First-principles data

| crystal | symmetry | case | theory | remark | result |
|---|---|---|---|---|---|
| HgAsP | P3m1 | (11-20) surface, 5.2 Å film | HISS | - | theoretical band-gap energy 1.25 eV |
| Li$_{2}$SrAg$_{2}$P$_{2}$ | R$\bar{3}$m | - | PBEsol | - | mean density of states in a window of roughly ±0.4 eV centred on E$_{F}$ 0.126 states/eV per atom |
| Co$_{3}$NiS$_{8}$ | C2/m | - | r2SCAN+rVV10 | - | atomic volume 15.0 Å³ per atom |
| PtS2 | - | neutral Pt-on-S antisite in a sheet, 36-atom cell, S-rich | PBEsol | - | defect formation enthalpy ΔH$_{f}$ 3.59 eV |
| MnTi$_{3}$C$_{2}$As$_{2}$ | P3m1 | As$_{i}^{0}$ defect, simulation box of 32 atoms | AM05 | - | mean density of states in a window of roughly ±0.4 eV centred on E$_{F}$ 0.463 states/eV per atom; degree of spin polarisation around E$_{F}$ -9.56 %; M$_{tot}$ per cell 6.312 μ_B; largest local spin magnetic moment μ$_{spin}$ 1.962 μ_B |
| MgAg$_{2}$GaF$_{7}$ | Imma | O$_{F}$ defect (next to 1 Ga), 1/28 substitution | r²SCAN | - | theoretical largest gap near E$_{F}$ 1.711 eV; theoretical HOMO-LUMO gap 0.268 eV |
| PtAl$_{4}$Ge | P4/mmm | - | PET-MAD-S 1.6 (machine-learned potential) | - | G$_{VRH}$ 50.02 GPa; modulus of elasticity (Hill average) 128.1 GPa; C$_{11}$ 173.8 GPa; C$_{12}$ 63.11 GPa; C$_{13}$ 67.13 GPa; C$_{33}$ 138.6 GPa |
| CoPt(110) surface | P4/nmm | 7.6-Å-thick slab | HSE12s | doubtful: the cells may be in different spin or electronic states, so their differences needn't come from the stated change | net magnetization 1.30 μB/atom |
| ZnAl$_{2}$GeN$_{4}$ | I$\bar{4}$2m | P$_{N}$ defect, 1/20 substitution | HSE06 | doubtful: the cell isn't fully relaxed | theoretical largest gap near E$_{F}$ 3.293 eV; theoretical HOMO-LUMO gap 3.293 eV |
| Ba$_{2}$Sr$_{4}$Bi$_{3}$O$_{2}$(101) surface | I4/mmm | 14.9-Å-thick slab | PBEsol | - | surface energy per unit area 0.55 J/m² |
| Cr$_{4}$NiGaS$_{8}$ | I$\bar{4}$m2 | Ga$_{Cr}^{0}$ defect, simulation box of 28 atoms | HSE06 | doubtful | M$_{tot}$ per cell 19 μ_B; largest local spin magnetic moment μ$_{spin}$ 3.085 μ_B |
| Zr$_{3}$Co$_{2}$In$_{3}$ | P31m | Vac$_{In}^{0}$ defect, 24-atom simulation cell, with respect to the elemental phases | HSE06 | doubtful: it includes the strain energy of another functional's geometry | defect formation enthalpy ΔH$_{f}$ 2.56 eV |
| Ta$_{3}$Mo(100) surface | I4/mmm | 4.6-Å-thick slab | HSE06 | - | theoretical band-gap energy 0.00 eV |
| LuTeH(11$\bar{2}$0) surface | P$\bar{6}$m2 | 5.8-Å-thick slab | HSE06 | - | slab thickness d between the centres of the outermost atoms 4.541 Å; separation of the closest pair of atoms 2.052 Å |
| SrIn$_{5}$ | P6/mmm | Vac$_{Sr}^{0}$ defect, 36-site supercell, μ_Sr at the Sr-rich limit | r²SCAN | doubtful | defect formation enthalpy ΔH$_{f}$ 2.14 eV |
| SbVS$_{4}$ | C2/m | - | HSE03 | - | mean density of states in a window of roughly ±0.2 eV centred on E$_{F}$ 0.118 states/eV per atom; degree of spin polarisation around E$_{F}$ 40.76 %; largest local spin magnetic moment μ$_{spin}$ 1.756 μ_B |